When Ba2PdPt3Zn4 in P-4m2 is calculated with r²SCAN, the mean Bader charge (Ba) is 1.31 e, the mean Bader charge (Pd) is -0.51 e, the mean Bader charge (Pt) is -1.15 e and the mean Bader charge (Zn) is 0.33 e.
We ran r²SCAN on Hf3Zr6N in Cmc21, orthorhombic and found that its mean Bader charge (Hf) is -0.22 e, its mean Bader charge (Zr) is 0.44 e and its mean Bader charge (N) is -1.97 e.
We ran r²SCAN on Sc6CrO12 in R-3, rhombohedral and found that its mean Bader charge (Sc) is 2.11 e, its mean Bader charge (Cr) is 2.33 e and its mean Bader charge (O) is -1.25 e.
When ScAg3Zn4 in P4/mmm, tetragonal is calculated with r²SCAN, the mean Bader charge (Sc) is 1.47 e, the mean Bader charge (Ag) is -0.43 e and the mean Bader charge (Zn) is -0.04 e.
When SrPd2Al3 in Cmcm, orthorhombic is calculated with r²SCAN, the mean Bader charge (Sr) is 1.33 e, the mean Bader charge (Pd) is -2.28 e and the mean Bader charge (Al) is 1.08 e.
When K2Li2PdO4 in C2/m, monoclinic is calculated with r²SCAN, the mean Bader charge (K) is 0.82 e, the mean Bader charge (Li) is 0.87 e, the mean Bader charge (Pd) is 1.35 e and the mean Bader charge (O) is -1.18 e.
When Sr2SnSe4 in Ama2, orthorhombic is calculated with r2SCAN+rVV10, the mean Bader charge (Sr) is 1.54 e, the mean Bader charge (Sn) is 1.24 e and the mean Bader charge (Se) is -1.08 e.
We ran r²SCAN on HfSnO4 in Cmmm, orthorhombic and found that its mean Bader charge (Hf) is 2.75 e, its mean Bader charge (Sn) is 2.61 e and its mean Bader charge (O) is -1.34 e.
When Y6P5Br in C2/m, monoclinic is calculated with r²SCAN, the mean Bader charge (Y) is 1.80 e, the mean Bader charge (P) is -1.98 e and the mean Bader charge (Br) is -0.92 e.
When Sc2PtSi3 in Fmmm, orthorhombic is calculated with r²SCAN, the mean Bader charge (Sc) is 1.63 e, the mean Bader charge (Pt) is -2.48 e and the mean Bader charge (Si) is -0.26 e.
When Zr3Ni8Au in P3m1, trigonal is calculated with r²SCAN, the mean Bader charge (Zr) is 1.58 e, the mean Bader charge (Ni) is -0.49 e and the mean Bader charge (Au) is -0.83 e.
When AgPS2 in R-3, rhombohedral is calculated with r²SCAN, the mean Bader charge (Ag) is 0.48 e, the mean Bader charge (P) is 0.83 e and the mean Bader charge (S) is -0.66 e.
We ran r²SCAN on RaPdO2 in Cmcm, orthorhombic and found that its mean Bader charge (Ra) is 1.61 e, its mean Bader charge (Pd) is 0.66 e and its mean Bader charge (O) is -1.14 e.
We ran r2SCAN+rVV10 on C8H6O4S2W in P-1, triclinic and found that its mean Bader charge (W) is 1.68 e, its mean Bader charge (H) is 0.04 e, its mean Bader charge (C) is 0.41 e, its mean Bader charge (O) is -1.16 e and its mean Bader charge (S) is -0.26 e.
We ran r²SCAN on MgZnS2 in Cm, monoclinic and found that its mean Bader charge (Mg) is 1.68 e, its mean Bader charge (Zn) is 0.98 e and its mean Bader charge (S) is -1.33 e.
When Ba3Ir2O9 in R-3c, rhombohedral is calculated with r²SCAN, the mean Bader charge (Ba) is 1.65 e, the mean Bader charge (Ir) is 2.13 e and the mean Bader charge (O) is -1.02 e.